Task: estimate the LDA result for wurtzite-structure AlN ((0001) film at -1% biaxial strain) (remark: not checked against measurements).
Answer: stiffened longitudinal acoustic velocity along c 11.24 km/s

Q: What does HSE06 give for a substitutional Pd dopant in elemental silicon-I (charge -1, spin 1/2, about C1 symmetry, nucleus: Si with 4 Si at 2.34 to 2.36 Å, 3.88 Å from the atom with the most spin) (remark: not the lowest state that a search found; the ground state is unsure; rough, as it's sensitive to the k-mesh; the isotropic part lacks core polarization)?
A: The ²⁹Si A-tensor principal component of least magnitude is -23.0 MHz, the ²⁹Si principal hyperfine coupling constant (intermediate in magnitude) is -24.8 MHz and the largest-magnitude principal value of the ²⁹Si hyperfine tensor is -35.5 MHz.